## KB3S5 (P1), Te substituting for S (site 2 of 5), 1 in 20
r2SCAN+D4 results
calculated widest band gap in the vicinity of the Fermi level: 2.360 eV
calculated E_gap (HOMO-LUMO): 2.360 eV

## triclinic In2GaAl3Sb6 (P1, #1), neutral indium vacancy defect (VIn), 36-atom simulation cell, with respect to the elemental phases
r2SCAN meta-GGA results
remark: doubtful
E_form: 2.92 eV

## orthorhombic Ca4N2Se (Cmcm, #63), substitutional chlorine on the selenium site (ClSe), on 1 of 4 sublattice sites
r2SCAN meta-GGA results
total spin magnetic moment of the cell: 0.927 μB
largest atomic spin magnetic moment: 0.073 μB

## cubic ordered Fe3Si0.75Ge0.25 (Pm-3m, #221)
SevenNet-0 (machine-learned potential) results
cell volume per atom: 11.2 A^3/atom